{"formula": "calcium indium oxide", "sg": "R-3m, rhombohedral", "measured": "CaIn2O4 (Pnma): band gap 3.2 eV (powder, approximate, RuO2-loaded photocatalyst)", "xc": "rev-vdW-DF2", "calculated VBM–CBM gap [eV]": 0.68}